Calculated properties

Compound; System; Functional; Result
transition state in the aqueous oxidation of the Ge-H bond of GeH(GeH3)2-H (a cluster model of germanium) by ClO⁻; "3 further explicit waters, etchant at 1 mol/L, one-step oxidation; at this point: Ge-O forms, H-O forms, Ge-H breaks and O-Cl breaks"; B3LYP-D4/C-PCM; "Ge–H_LG distance (LG: leaving group) 1.652 angstrom; magnitude of the imaginary frequency ν‡ 642 cm-1; incipient Ge–O bond length 2.937 angstrom; angle between the incoming and leaving groups at the reaction center 7 deg"
intermediate in the aqueous cleavage of the Ge-H bond of Ge(SiH3)2(OH)-H (a cluster model of SiGe) by HF; "3 further explicit waters, etchant at 1 mol/L, associative path; at this point: adduct"; B3LYP-D4/C-PCM; "Ge–H_LG distance (LG: leaving group) 1.535 angstrom; germanium–fluorine distance in the new bond 1.899 angstrom; entering group–reaction centre–leaving group bond angle 96 deg"